Calculated properties

compound & system & functional & remark & result \\
\hline
hydroxylated α-cristobalite SiO₂(101) (single silanols, 4.9 OH/nm²) & band of the antisymmetric deformation of CH3 bonded to Si (4 modes per cell) at the reacting site after the step O-H* + SiMe3(OEt) → O-SiMe2(OEt)* + CH4, 1.6 nm² cell & r²SCAN+rVV10 & such values missed their lab check in r2SCAN+rVV10; the product may have lower forms & harmonic freq. (intensity-weighted avg.) 1445 cm^-1; harmonic frequency with H replaced by D 1042 cm^-1 \\
bare monoclinic-phase HfO₂ (001) substrate & W atom (bonded to 6 F, and to O of the surface) of intact adsorbed WF6, coverage 0.95 per nm² & r²SCAN ΔSCF on r²SCAN+rVV10 geometries & its lab check passed, but had no case like this; the surface is metastable, as it has a lower form; its calibration, in a metal, may not carry over; at best metastable, as a reacted form is lower; a bond of the surface opens; less sure, as electrons probably drifted into a level that the hole pulls down; functionals disagree widely; less sure for a transition metal in a compound & W 4f7/2 BE (vs. E_vac of the adsorbate-free surface, one-point calibration to experiment) 43.26 eV \\
hydroxyl-terminated α-Al₂O₃(0001) at a bridging OH coverage of 15.3 nm⁻² & surface O atom (bonded to 2 Al, and to Sb of the adsorbate; accepting an H bond from O; level with the adsorbate-free surface's top heavy atom) beside the adsorbed product of the step O-H* + Sb(OEt)3 → O-Sb(OEt)2* + EtOH, coverage 0.73 per nm² & PBEsol ΔSCF on r²SCAN+rVV10 geometries & its lab check passed, but had no case like this; the product may have lower forms; less sure, as electrons probably drifted into a level that the hole pulls down & O 1s BE (vs. E_vac of the adsorbate-free surface, one-point calibration to experiment) 534.56 eV; ΔBE(O 1s) vs. the substrate peak 0.22 eV \\
initially bare monoclinic ZrO2(-111), then modified (O replaced by 2 Cl: 3.0 per nm²) & recoil ejection of ZrCl from the surface, kick along the outward normal to the group ZrCl as a whole with ligands that it shared with its neighbours, which has 4 Zr-O, 1 Zr-Cl and 1 Cl-Zr bonds to the surface and whose Zr lies 2.35 Å below the highest atom, 1.33 nm² cell at 0 K, one trajectory after a recoil of 21.91 eV, the departing fragment being the kicked atoms with any ligands that hung on them, less any that have broken away & r²SCAN molecular dynamics & - & total on-site magnetic moment of the departing fragment's atoms at 89.89 fs 0.00 μ_B; total on-site magnetic moment of the departing fragment's atoms at 112.39 fs 0.00 μ_B; total on-site magnetic moment of the departing fragment's atoms at 136.26 fs 0.00 μ_B; total on-site magnetic moment of the departing fragment's atoms at 173.95 fs 0.00 μ_B; total on-site magnetic moment of the departing fragment's atoms at 224.61 fs 0.00 μ_B; total on-site magnetic moment of the departing fragment's atoms at 302.43 fs 0.09 μ_B \\
bare monoclinic WO3(001) & reaction AlMe3 → AlMe2* + Me* (dissociative adsorption), 1.08 nm² cell & HSE06-D3(BJ)//r²SCAN+rVV10 & not checked against measurements & product energy referenced to the separated reactants -0.44 eV \\
H-passivated Si(110) surface with one H per top-layer Si & ordered monolayer of the alkyne C6H10 (Si-H* + R-C≡CH → Si-CH=CHR*, R = butyl), 4.79 molecules per nm², 2 per cell & rev-vdW-DF2 & this kind of calculation missed its lab check; such tilts were far too large & average cant angle of the tails, measured from the surface normal 30 degrees \\
C on S's site in free-standing monolayer MoS2 (2H) under 4% biaxial tension & - & DFT-HSE06 & such values missed their lab check & E(1−/0) - E_VBM 1.44 eV; E_CBM - E(1−/0) -0.16 eV; (0/-1) transition level referenced to vacuum -4.71 eV \\
Si₀.₅Ge₀.₅(100) with each Si–Ge dimer capped by OH at Si and H at Ge, alternating sides along the row & etch step (*Ge)2(*GeH)Si(OH) + HCl(g) → (*Ge)2SiCl(OH) + *GeH2 (HCl breaking the Si-Ge dimer bond), at the Si that starts bonded to O at 1.66, Ge at 2.39, Ge at 2.39 and Ge at 2.46 Å, whose 2.46 Å bond breaks, 1.22 nm² cell & RPBE//r²SCAN+rVV10 & not checked against measurements; one random arrangement of the alloy & pre-reaction adsorption energy (negative = favorable) -0.13 eV; relative energy of the product (separated reactants = 0) -0.31 eV \\
Ga₂O₃ in the amorphous phase & O atom (bonded to 3 Ga at 1.87 to 2.07 Å), defect-free, quenched sample 7 & r²SCAN with semicore states & such values missed their lab check; a learned potential made the glass; the sign means little, as η is near 1 & electric quadrupole coupling constant C_Q of the O-17 nucleus -4.72 MHz \\
amorphous HfSiO4 & reaction Hf-O + HBr → Hf-Br + H-O of one molecule with one Hf-O bond, at one 1.95 Å bond picked for a low product, with the attacked Hf bonded to 6 O, and the leaving O to 2 Hf at an angle of 107° to the bond & PBE0-D3(BJ) on r²SCAN+rVV10 geometries & the same calculation in r2SCAN+rVV10 missed its lab check on reaction energies; a learned potential made the glass; other bonds change too; the search is unsure in glasses with a metal; the molecule splits at another bond first; the attacked bond doesn't fully break & energy of the product minus that of the free molecule plus the empty glass -1.45 eV \\
W diffusion in bulk hcp Ru & - & DFT-PBEsol & the same calculation in r2SCAN missed its lab check & energy of W in the substitutional position above its ground-state configuration there 0.00 eV; energy of the W_Ru–v_Ru pair above the most favourable W configuration there 3.04 eV \\
gaseous Ru(allyl)2 & name: bis(allyl)ruthenium & binary-encounter-Bethe (BEB) theory on G0W0 levels//ωB97X-D3(BJ) & not checked against measurements; a ground state's spin is unsure & maximum of the total ionization cross section σ_ion(E) for electron collisions 25.0 Å²; electron energy at the ionization cross section maximum 69 eV \\